Calculated properties

crystal  space group  method  remark  formation energy [eV/atom]
Ga<sub>3</sub>Ba<sub>4</sub>Si  Pmm2, no. 25  DFT-r2SCAN  -  -0.46
Cu<sub>2</sub>Ni  Cmcm, no. 63  RPA@r2SCAN  -  -0.01
NbAg<sub>3</sub>S<sub>3</sub>Se  R3m, no. 160  PET-OMat-S (machine-learned potential)  -  -0.48
BaSbAs  P21/m  DFT-PBEsol  -  -0.79
AlLaS<sub>3</sub>  R-3c, no. 167  DFT-HSE06  -  -1.72
Ga<sub>3</sub>Nb<sub>2</sub>  P-1, no. 2  DFT-r2SCAN  -  -0.29
SnGe<sub>4</sub>Se<sub>5</sub>  Immm, no. 71  SOGGA11  -  -0.22
GaNi<sub>3</sub>Ca<sub>2</sub>  R-3m, no. 166  DFT (LDA)  -  -0.37
MgSn<sub>3</sub>O<sub>4</sub>  Amm2, no. 38  rVV10  -  -1.68
Pb<sub>7</sub>CdBa<sub>2</sub>  P-4m2, no. 115  rSCAN  doubtful: it includes the strain energy of another functional's geometry  -0.33
Hf3Zr3PdSb2  P-62m  PET-OMat-S (machine-learned potential)  -  -0.57
Mn<sub>3</sub>MoS<sub>4</sub>  P-43m, no. 215  MACE-MPA-0 (machine-learned potential)  -  -0.48
Al<sub>4</sub>CuCo<sub>2</sub>Ru  I4/mmm, no. 139  PET-OMat-S (machine-learned potential)  -  -0.54
CdPb<sub>4</sub>Te<sub>5</sub>  I4/mmm, no. 139  MACE-MPA-0 (machine-learned potential)  -  -0.40
Mo3WS8  Imm2  r2SCAN+D3(BJ)-ATM  doubtful: it includes the strain energy of another functional's geometry  -1.05
Ga<sub>2</sub>CaSSe<sub>3</sub>  P1, no. 1  DFT-PBEsol  -  -0.98
CoCa<sub>4</sub>Se<sub>5</sub>  R-3m, no. 166  DFT-r2SCAN  -  -1.84
BiNa<sub>6</sub>K<sub>6</sub>As<sub>3</sub>  Cm, no. 8  PET-MAD-S 1.6 (machine-learned potential)  -  -0.52
IrSr<sub>2</sub>CdO<sub>5</sub>  Immm, no. 71  DFT (LDA)  -  -2.03
AlScSi<sub>2</sub>  P-3m1, no. 164  N12  -  -0.48
AlCo<sub>2</sub>V  P4/mmm, no. 123  DFT-r2SCAN  -  -0.41
GaAlPd<sub>10</sub>As<sub>2</sub>  I4/mmm, no. 139  DFT-HSE06  -  -0.73
Mo<sub>2</sub>TaTe<sub>6</sub>  C2/m, no. 12  DFT-HSE06  doubtful: it includes the strain energy of another functional's geometry  -0.31
Sn<sub>3</sub>Pb<sub>4</sub>Se<sub>2</sub>Te<sub>5</sub>  R3m, no. 160  DFT-r2SCAN  -  -0.45
Cu<sub>2</sub>TiSc  P4/mmm, no. 123  PET-OMat-S (machine-learned potential)  -  -0.15
PbCsGeO<sub>3</sub>F  P-6m2, no. 187  DFT-PBEsol  -  -1.54
ZnGa2S4  P-3m1  r2SCAN+D3(BJ)  -  -0.79
ThMn12-type Fe<sub>12</sub>La  -  DFT-PBEsol  -  0.07
GaB<sub>4</sub>N<sub>2</sub>P<sub>3</sub>  R3m, no. 160  rev-vdW-DF2  -  -0.24
KSbSeTe  R3m, no. 160  PET-OMAD-S (machine-learned potential)  -  -0.59
InGaAl4As4P2  Cm  r2SCAN+D3(BJ)  -  -0.55
UAs2O6  P-3m1  DFT-r2SCAN  -  -1.77